PBE0-D3(BJ) on r2SCAN+rVV10 geometries gives the reaction Si-H + HCl → Si-Cl + H2 of one molecule with one Si-H bond in amorphous Si₃₆N₂₂C₂₈H₅₄ (SiCN:H, [H] = 39 at.%) (at one 1.5 Å bond picked for a low product, with the attacked Si bonded to 1 H, 1 N and 2 C, and the leaving H to 1 Si) (remark: not checked against measurements; the glass is a bond-switching model) an energy of the molecule beside the bond before it reacts (relative to the free gas and the empty glass) of -0.38 eV.
r2SCAN+rVV10 predicts that the reaction B-O + NH3 → B-NH2 + H-O of one molecule with one B-O bond in borophosphosilicate glass with three B and two P to 14 Si (modelled as Si28B6P4O75) (at one 1.37 Å bond picked as typical, with the attacked B bonded to 3 O, and the leaving O to 1 B and 1 Si at an angle of 138° to the bond) (remark: not checked against measurements; the glass is a bond-switching model) has an energy of the molecule beside the bond before it reacts (relative to the free gas and the empty glass) of -0.72 eV.